PBEsol on HSE06 geometries run on zinc-blende GaAs [F-43m], interstitial Ir, charge +2, spin 1/2, about Cs symmetry, nucleus: Ga with 4 As at 2.46 to 2.47 Å, 4.14 Å from the atom with the most spin finished: net spin on the atom (in its Voronoi cell) = 0.021 electrons
r²SCAN with HSE06 band edges run on cubic Ga7AlAs8 [No. 216], substitutional C impurity at the Al site, atomically ordered alloy (remark: this method missed its lab check) finished: highest stable charge = 1 e, lowest stable charge = -1 e
PBEsol run on β-Si3N4(0001) with 6.0 NH2 and 6.0 NH per nm², band of the symmetric N-H stretch of NH2 bonded to Hf and N (one mode per cell) at the reacting site after the step N-HfCl3* + N2H4 → N-HfCl2(NHNH2)* + HCl (earlier: HfCl4 binds at N-H and loses Cl as HCl), 1.5 nm² cell (remark: not checked against measurements; the product may have lower forms) finished: infrared intensity (per cell, field normal to the surface) = 0.3 km/mol
r2SCAN run on diffusion of the pair of substitutional Cl and a vacancy on Al sites along the Σ5 (310)[001] symmetric tilt grain boundary in CsCl-type RhAl (remark: not checked against measurements) finished: migration barrier (along [001]) = 1.74 eV, migration barrier (along [1-30]) = 4.80 eV, migration barrier in the easiest direction minus the bulk's = -0.55 eV, migration barrier in the easiest direction minus the bulk's, plus the segregation energy = -3.16 eV
HSE06 on r²SCAN+rVV10 geometries run on antipolar Pbca ZrO2 co-doped with 6.25% Y on the cation sublattice and 3.12% Cl on the anion sublattice, no applied stress, one SQS realization with cell contents Zr30Y2O62Cl2 (remark: not checked against measurements) finished: theoretical band gap (counting any defect levels) = 5.32 eV
CCSD(T)//ωB97X-D3(BJ) run on gas-phase dissociative ionization e⁻ + NiCl2(NHMe2) → NiCl2⁺ + HNMe2 + 2 e⁻ (remark: not checked against measurements; a ground state's spin is unsure) finished: thermochemical threshold energy at 0 K = 13.14 eV
LC-ωPBE-D3(BJ)/SMD//B3LYP-D4 run on Si-Si bond rupture of SiH-Si under attack by OH⁻ (with N(CH3)4⁺) in aqueous solution, at a corner of a ten-atom cage of silicon with H caps, as on a (111) face (cluster model), with 3 extra water molecules treated explicitly, 1 mol L⁻¹ preassembled etchant, via an associative pathway (remark: this method missed its lab check; no saddle was found, so a constrained structure stands in for it) finished: Gibbs energy of the second transition state relative to the separated reactants (Si-Si breaks, 25 °C) = 47.2 kJ/mol
harmonic transition-state theory on optB88-vdW//rev-vdW-DF2 run on the reaction Ru(CH3)(CO)2* → Ru(CO)2* + CH3* on Ru(0001) (remark: the same calculation in rev-vdW-DF2 missed its lab check on barriers; a ligand is bound by another atom than usual) finished: log10 of the forward rate constant in s⁻¹ (200 °C) = 8.4, log10 of the forward rate constant in s⁻¹ (300 °C) = 9.0, log10 of the backward rate constant in s⁻¹ (300 °C, per site at unit coverages) = 7.0
RPBE//r²SCAN+rVV10 run on (101) surface of α-cristobalite SiO2 with 4.9 Q³ silanols per nm², reaction O-BMe2* + NH3 → O-BMe(NH2)* + CH4 (co-reactant's ligand exchange; following O-H* + BMe3 → O-BMe2* + CH4; the grafted B is bonded to one O of the surface), calculated in a cell of 1.63 square nanometers (remark: not checked against measurements) finished: adsorption energy before reaction (negative if bound) = -0.52 eV, reaction energy (from the separated reactants to the separated products) = -1.27 eV, reaction energy (from the separated reactants to the separated products, at the best site found) = -1.31 eV, reaction energy (from the separated reactants to the adsorbed products, before desorption) = -1.16 eV, desorption energy of the gaseous product = -0.10 eV
ωB97M-V with measured sublimation enthalpies run on the reaction W((CH3)3CN)2(N(CH3)2)2(g) + 9 H2(g) → W(s) + 2 N2(g) + 12 CH4(g) (remark: this method missed its lab check) finished: reaction enthalpy at 298 K = -7.99 eV
r²SCAN + Kubo-Greenwood on PBEsol geometries run on cubic Cu [No. 225], Ga randomly substituted for Cu, concentration of 2.9 per 100 host sites, no thermal vibrations, isotropic average finished: residual resistivity = 3.0 μΩ cm, residual resistivity per defect concentration = 1.0 μΩ cm per % of sites
transition-state theory on r²SCAN+rVV10 run on one Ar atom on free-standing graphene with a divacancy whose 4 rim atoms each carry one H (remark: not checked against measurements; rough, by a factor of ten or more; no tunnelling) finished: log10 of the rate of crossing the barrier through the sheet in s⁻¹ (per opening, from the gas at 1 bar, 25 °C) = -101.2, log10 of the prefactor for crossing the barrier through the sheet in s⁻¹ (per opening, from the gas at 1 bar, 25 °C) = 5.3, log10 of the rate of crossing the barrier through the sheet in s⁻¹ (per opening, from the gas at 1 bar, 400 °C) = -41.6, log10 of the prefactor for crossing the barrier through the sheet in s⁻¹ (per opening, from the gas at 1 bar, 400 °C) = 5.5